DFT results

Formula; System; Theory; Interatomic distance R(Br-H) of the cleaving bond [Å]; Bond order (Mayer) of the Br–H bond undergoing cleavage; Distance between the Pt and Br atoms of the bond being made [Å]; MBO(Pt···Br) for the bond being formed; Distance between the Pt and H atoms of the bond being made [Å]; MBO(Pt···H) for the bond being formed
transition state of the gas-phase oxidative addition Pt(CH3)2(cod) + HBr → PtH(CH3)2(cod)Br; "singlet path; cod: 1,5-cyclooctadiene"; ωB97X-D3(BJ); 1.77; 0.43; 2.75; 0.35; 1.66; 0.46